Relaxed structures from a DFT study of a Si vacancy near the interface of nitrided SiO2 on the polar faces of 4H-SiC

They can include metastable forms and reference structures, such as a clean host or a free molecule. Learned potentials proposed many of the starting structures, and made any amorphous part.

A periodic cell (C83H3N13O62Si121, charge +2), relaxed in r2SCAN:
282
Lattice="11.0972 0 0 -0.4268 11.089 0 -0.4669 -0.38 26.8402" pbc="T T T"
C 7.97 0.717 0.557
C 2.008 2.075 0.726
C 3.265 7.301 0.707
C 0.189 7.964 0.692
C 10.112 2.955 0.807
C 6.325 6.524 0.761
N 4.984 1.395 0.944
C 1.197 5.073 0.881
N 8.36 8.802 0.901
N 5.388 9.582 0.877
N 10.526 10.989 0.915
N 7.075 3.621 0.989
N 4.172 4.298 0.994
N 9.232 5.838 1.021
N 2.429 10.268 0.963
Si 9.712 1.154 1.311
Si 5.01 7.865 1.272
Si 1.972 8.567 1.337
Si 10.031 9.305 1.297
Si 7.087 10.025 1.251
Si 1.557 0.343 1.363
Si 6.662 1.917 1.354
Si 3.734 2.604 1.367
Si 0.745 3.345 1.426
Si 8.758 4.15 1.429
Si 5.822 4.789 1.443
Si 2.924 5.527 1.437
Si 8.031 7.091 1.403
Si 4.121 10.772 1.362
Si -0.177 6.265 1.465
C 9.669 1.153 3.234
C 4.976 7.783 3.201
C 1.972 8.517 3.248
C 10.114 9.26 3.226
C 7.113 10.043 3.192
C 1.559 0.401 3.271
C 6.685 1.873 3.261
C 3.685 2.606 3.283
C 0.722 3.352 3.31
C 8.809 4.104 3.309
C 5.831 4.834 3.32
C 2.858 5.572 3.32
C -0.139 6.306 3.328
C 7.962 7.072 3.286
C 4.126 10.745 3.258
Si 8.821 10.502 3.844
Si 6.261 0.151 3.875
Si 3.273 0.879 3.89
Si 0.285 1.628 3.892
Si 8.384 2.369 3.889
Si 5.393 3.098 3.917
Si 2.423 3.837 3.926
Si 10.522 4.581 3.912
Si 7.531 5.345 3.919
Si 4.564 6.076 3.905
Si 1.571 6.806 3.908
Si 9.67 7.561 3.903
Si 6.681 8.312 3.854
Si 3.696 9.017 3.859
Si 0.708 9.767 3.89
C 6.267 0.145 5.785
C 3.289 0.872 5.789
C 0.29 1.639 5.831
C 8.389 2.367 5.792
C 5.378 3.092 5.835
C 10.508 4.606 5.811
C 7.52 5.342 5.807
C 4.558 6.071 5.8
C 1.569 6.812 5.808
C 9.67 7.57 5.798
C 6.679 8.296 5.772
C 3.702 9.01 5.776
C 0.726 9.787 5.82
C 8.825 10.497 5.758
C 2.403 3.838 5.862
Si 1.609 0.429 6.437
Si 9.667 1.12 6.382
Si 6.682 1.864 6.411
Si 0.666 3.384 6.404
Si 8.789 4.107 6.385
Si 5.817 4.827 6.425
Si 2.859 5.582 6.405
Si -0.152 6.344 6.39
Si 7.959 7.068 6.411
Si 4.984 7.79 6.411
Si 2.002 8.536 6.417
Si 10.112 9.291 6.414
Si 7.121 10.007 6.398
Si 4.144 10.725 6.403
Si 3.667 2.568 6.45
C 9.712 1.127 8.261
C 6.692 1.866 8.305
C 8.793 4.122 8.26
C 5.796 4.792 8.318
C 2.859 5.543 8.286
C -0.164 6.346 8.27
C 7.969 7.061 8.309
C 4.989 7.768 8.309
C 2.004 8.529 8.322
C 10.149 9.317 8.313
C 7.139 10.003 8.299
C 4.162 10.707 8.31
C 1.702 0.567 8.384
C 3.537 2.479 8.391
Si 10.009 2.865 8.827
Si 7.986 0.629 8.941
Si 7.102 3.592 8.94
Si 1.147 5.223 8.884
Si 9.244 5.831 8.929
Si 6.257 6.536 8.95
Si 8.426 8.793 8.945
Si -0.069 -0.045 8.973
Si 5.021 1.31 8.969
Si 4.092 4.283 8.989
Si 3.295 7.287 8.967
Si 0.294 8.06 8.959
Si 5.443 9.478 8.951
Si 2.489 10.219 8.988
C 2.383 1.749 9.051
C 2.138 1.993 10.514
C 10.123 2.833 10.652
C 1.179 5.091 10.704
C 8.012 0.628 10.826
C 5.028 1.342 10.838
C 7.157 3.588 10.822
C 9.281 5.801 10.819
C 6.288 6.535 10.839
C 8.432 8.775 10.834
C 5.436 9.471 10.848
C -0.089 -0.105 10.851
C 4.164 4.319 10.868
C 3.295 7.256 10.861
C 0.296 8.01 10.856
C 2.456 10.204 10.872
Si 0.786 3.294 11.037
Si 9.731 1.133 11.43
Si 3.752 2.587 11.445
Si 8.887 4.066 11.419
Si 8.001 7.045 11.441
Si 1.613 0.357 11.49
Si 6.732 1.864 11.454
Si 5.891 4.817 11.49
Si 2.868 5.53 11.493
Si -0.118 6.27 11.482
Si 5.006 7.739 11.506
Si 2.002 8.473 11.504
Si 10.131 9.267 11.49
Si 7.141 9.99 11.468
Si 4.172 10.705 11.488
C 0.817 3.257 12.771
C 9.754 1.162 13.316
C 6.714 1.87 13.311
C 3.714 2.58 13.34
C 8.94 4.028 13.32
C 8.021 7.043 13.298
C 7.135 9.996 13.348
C 5.933 4.815 13.391
C 2.845 5.482 13.411
C -0.096 6.225 13.414
C 4.991 7.706 13.418
C 1.992 8.463 13.374
C 10.137 9.296 13.386
C 4.168 10.691 13.362
C 1.628 0.396 13.463
Si 2.249 3.708 13.847
Si -0.325 4.347 13.819
Si 0.395 1.811 13.852
Si 8.437 2.346 13.924
Si 7.698 5.313 13.921
Si 3.708 8.963 13.944
Si 6.285 0.147 13.966
Si 3.365 0.866 14.006
Si 5.453 3.112 13.993
Si 9.699 7.563 13.963
Si 6.724 8.247 13.984
Si 8.829 10.541 13.952
Si 4.577 5.945 14.059
Si 1.591 6.711 14.092
Si 0.743 9.717 14.077
C 0.762 3.283 15.109
O 7.999 5.418 15.526
H 6.734 8.239 15.463
O 3.659 0.961 15.623
O 8.423 2.19 15.558
O 3.507 8.929 15.56
O 8.584 10.746 15.578
N 6.329 0.409 15.698
N 5.384 3.095 15.743
O 4.556 5.664 15.688
N 9.531 7.755 15.665
N 0.759 9.414 15.814
N 1.655 6.777 15.858
Si 7.952 0.759 16.21
H 0.72 3.279 16.196
Si 5.075 1.457 16.307
Si 2.155 8.42 16.309
Si 9.02 6.293 16.437
Si 5.023 4.489 16.742
O 10.396 5.421 16.684
Si -0.605 8.765 16.707
Si 0.638 6.236 17.192
O 6.142 5.174 17.697
O 8.245 6.752 17.743
O 0.052 7.669 17.715
O 7.941 0.881 17.783
O 3.925 3.921 17.826
O 2.613 8.391 17.829
O 9.777 9.68 17.825
O 4.921 1.517 17.915
Si 6.891 6.349 18.524
O 1.176 5.643 18.618
O 5.978 7.679 18.676
O 0.28 0.642 18.832
Si 3.998 2.583 18.762
O 2.518 1.973 18.948
Si 10.016 10.457 19.228
Si 7.628 0.38 19.287
O 6.025 10.345 19.303
O 2.076 10.406 19.346
Si 2.481 8.842 19.366
Si 1.727 0.726 19.566
Si 5.549 8.838 19.733
O 8.999 -0.278 19.787
O 7.446 5.81 19.931
Si 0.692 6.366 20.04
O 3.961 8.768 19.994
O 10.151 6.208 20.118
O 1.439 7.827 20.093
O 7.422 1.724 20.151
O 4.618 2.807 20.225
O -0.371 9.798 20.566
Si 8.811 5.517 20.757
O 8.928 3.89 20.868
O 6.251 8.458 21.13
O 1.439 0.845 21.168
Si 7.918 2.711 21.351
O 1.2 5.648 21.404
Si 5.121 2.621 21.75
Si 0.213 10.667 21.833
O 6.543 3.386 21.905
O 5.421 1.076 22.16
O 8.567 6.134 22.222
O 7.589 10.443 22.172
O 8.648 1.85 22.519
Si 6.606 9.213 22.498
O 10.528 0.057 22.768
O 3.981 3.131 22.762
O 1.253 9.898 22.814
Si 8.974 0.339 23.007
Si 1.296 5.782 23.007
O 5.299 9.804 23.241
Si 5.268 0.23 23.53
Si 7.72 6.617 23.488
O 2.358 6.915 23.458
O 7.335 8.171 23.451
O 1.82 4.372 23.571
O 6.381 5.72 23.672
O -0.097 6.141 23.741
O 3.711 0.217 23.89
Si 3.18 3.666 24.047
Si 2.024 10.354 24.171
O 8.633 0.028 24.583
O 6.131 0.858 24.779
O 4.19 4.686 24.801
Si 5.289 5.865 24.841
O 8.623 6.537 24.811
O 4.58 7.325 24.757
Si 2.979 7.524 24.809
O 2.547 9.055 24.961
O 1.495 0.133 25.144
O 2.647 2.538 25.086
Si 10.115 6.064 25.089
O -0.067 2.167 25.22
O 8.249 2.385 25.364
Si 7.592 0.876 25.502
O 9.977 4.484 25.48
Si 1.414 1.66 25.676
Si 9.72 2.925 25.817
O 2.494 6.701 26.14
O -0.308 7.157 26.13
O 6.131 5.846 26.223
H 0.777 4.698 26.631

A periodic cell (C83H3N13O62Si121, charge +2), relaxed in r2SCAN:
282
Lattice="11.0972 0 0 -0.4268 11.089 0 -0.4669 -0.38 26.8402" pbc="T T T"
C 7.999 0.706 0.548
C 2.042 2.063 0.722
C 3.296 7.291 0.704
C 0.219 7.95 0.696
C 10.146 2.943 0.806
C 6.357 6.518 0.758
N 5.019 1.383 0.937
C 1.231 5.061 0.88
N 8.392 8.793 0.9
N 5.417 9.574 0.88
N 10.561 10.974 0.914
N 7.113 3.612 0.989
N 4.209 4.288 0.99
N 9.266 5.826 1.024
N 2.463 10.253 0.958
Si 7.118 10.015 1.25
Si 9.742 1.139 1.303
Si 6.699 1.905 1.346
Si 5.04 7.856 1.272
Si 2.003 8.555 1.337
Si 10.063 9.292 1.301
Si 1.593 0.329 1.358
Si 3.77 2.592 1.355
Si 0.781 3.334 1.427
Si 8.798 4.138 1.434
Si 5.86 4.783 1.436
Si 2.958 5.517 1.433
Si 8.065 7.081 1.402
Si 4.151 10.763 1.361
Si -0.143 6.25 1.474
C 9.697 1.134 3.218
C 5.006 7.778 3.201
C 2.002 8.505 3.248
C 10.144 9.244 3.23
C 7.141 10.032 3.191
C 1.594 0.386 3.266
C 6.725 1.86 3.251
C 3.73 2.596 3.273
C 0.767 3.333 3.31
C 8.856 4.091 3.314
C 5.875 4.833 3.314
C 2.896 5.563 3.317
C -0.103 6.285 3.337
C 7.998 7.062 3.286
C 4.152 10.742 3.266
Si 8.849 10.487 3.843
Si 6.291 0.143 3.874
Si 3.298 0.88 3.89
Si 0.309 1.605 3.879
Si 8.425 2.356 3.883
Si 5.446 3.095 3.884
Si 2.472 3.826 3.916
Si 10.574 4.556 3.938
Si 7.581 5.334 3.918
Si 4.6 6.07 3.902
Si 1.604 6.793 3.915
Si 9.708 7.54 3.91
Si 6.713 8.3 3.854
Si 3.722 9.009 3.862
Si 0.737 9.753 3.89
C 6.284 0.143 5.785
C 3.298 0.893 5.834
C 0.296 1.604 5.776
C 8.428 2.353 5.784
C 5.463 3.106 5.8
C 2.471 3.825 5.849
C 10.592 4.547 5.844
C 7.588 5.328 5.806
C 4.596 6.068 5.798
C 1.605 6.801 5.814
C 9.714 7.535 5.807
C 6.707 8.282 5.772
C 3.721 9.012 5.779
C 0.745 9.772 5.819
C 8.843 10.476 5.759
Si 1.572 0.425 6.432
Si 9.686 1.102 6.383
Si 6.734 1.858 6.398
Si 3.778 2.611 6.36
Si 0.763 3.281 6.439
Si 8.858 4.082 6.402
Si 5.883 4.845 6.403
Si 2.892 5.577 6.409
Si -0.104 6.296 6.42
Si 7.998 7.056 6.414
Si 5.006 7.793 6.41
Si 2.019 8.531 6.429
Si 10.129 9.262 6.413
Si 7.134 9.996 6.398
Si 4.153 10.73 6.402
C 9.667 1.091 8.272
C 6.715 1.882 8.29
C 8.86 4.086 8.277
C 5.881 4.831 8.294
C 2.887 5.537 8.289
C -0.101 6.267 8.3
C 7.997 7.047 8.312
C 4.988 7.79 8.307
C 2.001 8.555 8.331
C 10.133 9.261 8.311
C 7.116 9.995 8.299
C 4.113 10.772 8.299
C 1.572 0.579 8.376
C 0.855 3.136 8.373
Si 7.968 0.618 8.938
Si 5.038 1.381 8.911
Si 10.062 2.797 8.89
Si 7.156 3.601 8.936
Si 4.203 4.389 8.944
Si 1.194 5.04 8.926
Si 9.283 5.804 8.942
Si 6.284 6.571 8.948
Si 8.41 8.776 8.948
Si 10.928 -0.107 8.964
C 1.593 1.946 9.027
Si 3.289 7.302 8.968
Si 0.301 8.011 8.965
Si 5.414 9.508 8.951
Si 2.412 10.299 8.988
C 1.92 2.064 10.49
C 10.05 2.836 10.72
C -0.146 -0.102 10.845
C 7.961 0.637 10.828
C 4.953 1.383 10.784
C 7.124 3.604 10.82
C 4.125 4.321 10.817
C 1.152 5.12 10.765
C 9.261 5.803 10.839
C 6.26 6.547 10.836
C 8.396 8.78 10.836
C 5.396 9.492 10.841
C 3.268 7.272 10.863
C 0.266 8.022 10.865
C 2.407 10.234 10.871
Si 0.689 3.361 11.123
Si 6.681 1.887 11.436
Si 3.656 2.598 11.381
Si 8.844 4.073 11.45
Si 7.976 7.049 11.449
Si 1.557 0.376 11.485
Si 9.681 1.145 11.459
Si 5.861 4.824 11.479
Si 2.825 5.548 11.497
Si -0.138 6.287 11.505
Si 4.974 7.755 11.504
Si 1.968 8.492 11.499
Si 10.095 9.272 11.494
Si 7.102 10 11.467
Si 4.122 10.725 11.46
C 0.739 3.291 12.842
C 9.703 1.166 13.343
C 6.656 1.883 13.294
C 3.644 2.594 13.29
C 7.982 7.056 13.306
C 7.091 10.008 13.345
C 4.121 10.715 13.336
C 8.887 4.044 13.355
C 5.885 4.83 13.379
C 2.815 5.495 13.42
C -0.138 6.244 13.444
C 4.954 7.724 13.414
C 1.955 8.481 13.37
C 10.094 9.307 13.392
C 1.572 0.413 13.459
Si 0.34 1.826 13.89
Si 8.381 2.356 13.933
Si 2.199 3.727 13.869
Si -0.381 4.37 13.883
Si 7.651 5.329 13.935
Si 3.668 8.984 13.933
Si 6.235 0.16 13.951
Si 3.311 0.883 13.98
Si 5.391 3.126 13.965
Si 9.66 7.578 13.976
Si 6.684 8.262 13.986
Si 8.782 10.548 13.963
Si 4.539 5.965 14.06
Si 1.556 6.729 14.096
Si 0.702 9.732 14.075
C 0.727 3.289 15.167
O 7.948 5.449 15.541
H 6.691 8.257 15.464
O 3.606 0.984 15.596
O 8.352 2.191 15.565
O 3.473 8.96 15.55
O 8.524 10.741 15.589
N 6.27 0.417 15.683
N 5.32 3.111 15.717
O 4.541 5.692 15.692
N 9.488 7.779 15.677
N 0.726 9.43 15.813
N 1.632 6.798 15.861
Si 7.891 0.754 16.211
Si 5.021 1.472 16.285
H 0.707 3.275 16.255
Si 2.128 8.444 16.307
Si 8.982 6.317 16.447
Si 4.995 4.504 16.736
O 10.362 5.445 16.683
Si -0.634 8.783 16.71
Si 0.61 6.255 17.189
O 6.125 5.17 17.695
O 0.028 7.687 17.717
O 7.88 0.871 17.783
O 3.904 3.938 17.828
O 8.218 6.766 17.763
O 2.592 8.42 17.826
O 9.759 9.703 17.83
O 4.879 1.527 17.894
Si 6.867 6.341 18.537
O 1.157 5.656 18.609
O 5.947 7.665 18.7
O 0.268 0.659 18.839
Si 3.979 2.596 18.76
O 2.499 1.995 18.96
Si 10.003 10.476 19.232
Si 7.602 0.377 19.294
O 6.008 10.334 19.326
Si 2.46 8.855 19.368
O 2.065 10.423 19.357
Si 1.715 0.742 19.574
O 8.986 -0.257 19.786
Si 5.525 8.829 19.753
O 7.431 5.792 19.938
Si 0.679 6.371 20.036
O 3.935 8.767 20.005
O 10.139 6.203 20.115
O 1.415 7.838 20.088
O 7.4 1.726 20.152
O 4.622 2.802 20.216
O -0.383 9.814 20.569
Si 8.803 5.507 20.756
O 8.926 3.881 20.867
O 1.431 0.859 21.177
O 6.224 8.445 21.151
Si 7.912 2.706 21.35
O 1.198 5.655 21.398
Si 5.122 2.618 21.742
Si 0.213 10.675 21.836
O 6.541 3.387 21.906
O 5.426 1.075 22.16
O 8.574 6.128 22.222
O 7.606 10.419 22.164
O 8.639 1.836 22.512
Si 6.611 9.203 22.51
O 3.979 3.13 22.75
O 10.534 0.058 22.781
O 1.262 9.902 22.806
Si 8.975 0.327 23.001
Si 1.303 5.781 23.001
O 5.32 9.811 23.264
Si 5.28 0.237 23.537
Si 7.732 6.606 23.493
O 2.373 6.906 23.453
O 7.342 8.159 23.459
O 1.824 4.369 23.565
O 6.396 5.705 23.672
O -0.085 6.144 23.74
O 3.723 0.216 23.892
Si 3.187 3.665 24.039
Si 2.037 10.348 24.164
O 8.631 0.015 24.575
O 4.597 7.319 24.749
O 6.141 0.876 24.782
O 4.199 4.681 24.794
Si 5.302 5.857 24.837
O 8.638 6.525 24.814
Si 2.996 7.518 24.802
O 2.561 9.048 24.948
O 1.512 0.123 25.143
O 2.662 2.534 25.079
Si 10.133 6.057 25.091
O -0.044 2.158 25.217
O 8.277 2.377 25.364
Si 7.606 0.873 25.499
O 10.005 4.476 25.48
Si 1.436 1.651 25.672
Si 9.747 2.917 25.817
O 2.517 6.698 26.137
O -0.287 7.147 26.134
O 6.148 5.838 26.218
H 0.806 4.69 26.629

A periodic cell (C83H3N13O62Si121, charge +2), relaxed in r2SCAN:
282
Lattice="11.0972 0 0 -0.4268 11.089 0 -0.4669 -0.38 26.8402" pbc="T T T"
C 7.981 0.691 0.556
C 2.023 2.046 0.72
C 3.279 7.275 0.694
C 0.2 7.932 0.69
C 10.126 2.927 0.806
C 6.337 6.497 0.76
N 5.001 1.364 0.94
C 1.211 5.041 0.875
N 8.367 8.773 0.899
N 5.397 9.558 0.881
N 10.537 10.957 0.911
N 7.093 3.593 0.995
N 4.19 4.266 0.991
N 9.244 5.807 1.024
N 2.444 10.237 0.955
Si 1.571 0.312 1.349
Si 9.723 1.125 1.307
Si 5.022 7.839 1.27
Si 1.987 8.535 1.327
Si 10.039 9.273 1.29
Si 7.097 9.999 1.251
Si 6.677 1.889 1.358
Si 3.751 2.572 1.36
Si 0.759 3.314 1.425
Si 8.776 4.12 1.438
Si 5.839 4.761 1.444
Si 2.942 5.502 1.422
Si 8.042 7.06 1.403
Si 4.132 10.747 1.361
Si -0.164 6.23 1.467
C 9.68 1.121 3.231
C 4.989 7.76 3.2
C 1.987 8.482 3.236
C 10.117 9.22 3.218
C 7.121 10.017 3.193
C 1.57 0.362 3.261
C 6.7 1.846 3.263
C 3.704 2.575 3.276
C 0.745 3.314 3.307
C 8.833 4.071 3.319
C 5.85 4.808 3.322
C 2.88 5.552 3.298
C -0.123 6.264 3.33
C 7.973 7.039 3.287
C 4.131 10.724 3.266
Si 8.829 10.471 3.842
Si 6.27 0.128 3.88
Si 3.273 0.858 3.888
Si 0.297 1.589 3.879
Si 8.398 2.339 3.896
Si 5.41 3.073 3.917
Si 2.451 3.821 3.906
Si 10.551 4.536 3.937
Si 7.554 5.31 3.927
Si 4.582 6.052 3.902
Si 1.586 6.77 3.901
Si 9.683 7.515 3.901
Si 6.695 8.284 3.855
Si 3.706 8.991 3.857
Si 0.713 9.719 3.853
C 6.263 0.129 5.789
C 3.265 0.866 5.836
C 0.304 1.591 5.82
C 8.401 2.335 5.799
C 5.395 3.075 5.834
C 2.449 3.841 5.793
C 10.571 4.529 5.843
C 7.559 5.301 5.817
C 4.583 6.059 5.798
C 1.585 6.778 5.798
C 9.685 7.508 5.795
C 6.694 8.272 5.773
C 3.705 8.996 5.776
C 0.714 9.706 5.782
C 8.831 10.466 5.759
Si 1.559 0.326 6.323
Si 9.675 1.095 6.387
Si 6.689 1.849 6.424
Si 3.671 2.609 6.444
Si 0.788 3.313 6.438
Si 8.841 4.062 6.416
Si 5.847 4.813 6.422
Si 2.883 5.569 6.404
Si -0.125 6.281 6.406
Si 7.973 7.032 6.415
Si 4.996 7.78 6.41
Si 2.01 8.49 6.405
Si 10.096 9.228 6.394
Si 7.119 9.989 6.399
Si 4.136 10.718 6.404
C 9.724 1.098 8.267
C 6.667 1.867 8.316
C 8.873 4.061 8.29
C 5.851 4.81 8.314
C 2.892 5.588 8.292
C -0.126 6.279 8.286
C 7.983 7.033 8.312
C 4.993 7.791 8.308
C 1.988 8.506 8.306
C 10.116 9.232 8.29
C 7.117 10.002 8.298
C 4.089 10.754 8.301
C 3.523 2.609 8.38
C 0.941 3.229 8.37
Si 7.972 0.629 8.944
Si 10.155 2.812 8.898
Si 7.145 3.586 8.947
Si 1.206 5.132 8.915
Si 9.272 5.792 8.941
Si 8.395 8.766 8.943
Si 2.421 10.192 8.944
Si -0.566 10.932 8.918
Si 4.936 1.384 8.971
C 2.156 2.53 9.027
Si 4.147 4.384 8.977
Si 6.273 6.552 8.952
Si 3.302 7.3 8.962
Si 0.286 7.999 8.953
Si 5.41 9.504 8.953
C 2.057 2.205 10.491
C 10.078 2.85 10.727
C -0.09 -0.069 10.799
C 7.992 0.647 10.83
C 4.993 1.384 10.84
C 7.139 3.613 10.834
C 1.168 5.146 10.756
C 9.274 5.814 10.838
C 6.279 6.566 10.841
C 8.419 8.798 10.829
C 5.412 9.504 10.842
C 2.416 10.268 10.826
C 4.157 4.369 10.86
C 3.28 7.298 10.86
C 0.278 8.034 10.85
Si 0.71 3.379 11.124
Si 1.597 0.441 11.433
Si 9.707 1.164 11.439
Si 3.728 2.636 11.44
Si 7.994 7.065 11.447
Si 6.708 1.891 11.452
Si 8.86 4.083 11.451
Si 5.88 4.848 11.495
Si 2.848 5.569 11.514
Si -0.125 6.3 11.502
Si 4.99 7.77 11.506
Si 1.976 8.512 11.488
Si 10.124 9.292 11.474
Si 7.122 10.013 11.464
Si 4.15 10.747 11.463
C 0.772 3.322 12.843
C 9.736 1.181 13.327
C 6.691 1.899 13.31
C 3.689 2.628 13.337
C 8.005 7.075 13.303
C 7.113 10.024 13.342
C 4.139 10.729 13.338
C 1.608 0.453 13.421
C 8.914 4.061 13.358
C 5.915 4.851 13.399
C 2.833 5.524 13.433
C -0.117 6.268 13.44
C 4.973 7.741 13.419
C 1.974 8.51 13.357
C 10.119 9.335 13.37
Si 0.369 1.853 13.879
Si 8.413 2.371 13.935
Si 2.227 3.753 13.883
Si -0.356 4.393 13.883
Si 7.676 5.349 13.938
Si 3.689 9.003 13.931
Si 6.259 0.176 13.954
Si 3.343 0.909 13.985
Si 5.432 3.146 13.993
Si 9.682 7.602 13.965
Si 6.705 8.279 13.984
Si 8.806 10.568 13.952
Si 4.561 5.981 14.073
Si 1.575 6.757 14.096
Si 0.725 9.766 14.052
C 0.748 3.309 15.168
O 7.972 5.474 15.543
H 6.714 8.274 15.463
O 3.488 8.981 15.547
O 3.63 0.99 15.605
O 8.394 2.198 15.567
O 8.551 10.753 15.579
N 6.295 0.426 15.688
N 5.361 3.119 15.743
O 4.553 5.697 15.703
N 9.507 7.811 15.665
N 0.739 9.47 15.794
N 1.646 6.837 15.859
Si 7.919 0.764 16.211
Si 5.045 1.479 16.298
H 0.722 3.289 16.256
Si 2.138 8.482 16.304
Si 9.002 6.349 16.442
Si 5.018 4.513 16.749
O 10.383 5.478 16.677
Si -0.62 8.82 16.697
Si 0.626 6.292 17.185
O 6.148 5.187 17.7
O 0.042 7.726 17.707
O 7.905 0.876 17.783
O 3.926 3.946 17.841
O 8.239 6.796 17.759
O 2.593 8.476 17.824
O 9.768 9.734 17.819
O 4.888 1.528 17.906
Si 6.889 6.361 18.534
O 1.17 5.686 18.602
O 5.965 7.682 18.693
O 0.29 0.673 18.841
Si 3.998 2.605 18.773
O 2.514 2.017 18.991
Si 10.018 10.493 19.228
Si 7.62 0.391 19.297
O 6.028 10.347 19.334
Si 2.474 8.88 19.376
O 2.089 10.449 19.398
Si 1.725 0.763 19.597
O 9.005 -0.238 19.796
Si 5.542 8.84 19.752
O 7.451 5.807 19.932
Si 0.692 6.389 20.035
O 3.952 8.775 20.001
O 10.152 6.221 20.116
O 1.432 7.854 20.089
O 7.418 1.743 20.151
O 4.649 2.815 20.224
O -0.371 9.817 20.558
Si 8.817 5.523 20.758
O 8.939 3.896 20.879
O 6.235 8.443 21.15
O 1.411 0.874 21.196
Si 7.93 2.714 21.357
O 1.208 5.661 21.39
Si 5.14 2.617 21.751
Si 0.21 10.67 21.838
O 6.558 3.384 21.926
O 5.44 1.07 22.158
O 8.575 6.147 22.22
O 7.586 10.43 22.166
O 8.664 1.836 22.511
Si 6.603 9.203 22.511
O 10.524 0.023 22.79
O 3.99 3.116 22.758
O 1.265 9.895 22.799
Si 8.971 0.323 23.005
Si 1.305 5.777 22.995
O 5.302 9.801 23.257
O 2.368 6.908 23.449
Si 5.273 0.231 23.532
O 1.83 4.364 23.549
Si 7.727 6.613 23.492
O 7.336 8.166 23.467
O 6.392 5.709 23.67
O -0.087 6.125 23.735
O 3.713 0.222 23.875
Si 3.185 3.656 24.037
Si 2.036 10.346 24.156
O 8.621 0.011 24.578
O 6.127 0.86 24.787
O 4.194 4.674 24.794
Si 5.298 5.849 24.837
O 8.633 6.521 24.812
O 4.594 7.311 24.753
Si 2.994 7.517 24.797
O 2.57 9.05 24.942
O 1.506 0.116 25.136
O 2.646 2.532 25.078
Si 10.126 6.042 25.084
O -0.061 2.145 25.217
O 8.256 2.368 25.365
Si 7.591 0.862 25.503
O 9.987 4.463 25.475
Si 1.422 1.642 25.669
Si 9.728 2.904 25.816
O 2.503 6.693 26.126
O -0.295 7.129 26.129
O 6.138 5.821 26.221
H 0.783 4.664 26.625
